First-principles data

Formula	Space group	Functional	Bulk modulus [GPa]
TaSb4	No. 15	PET-OMat-S (machine-learned potential)	55
Sr2ZnGa3	No. 25	PET-OMAD-S (machine-learned potential)	41
MgPb4Te3SSe	Cm	PET-OMAD-S (machine-learned potential)	44
TiOs2Sn	No. 225	GGA-PBEsol	255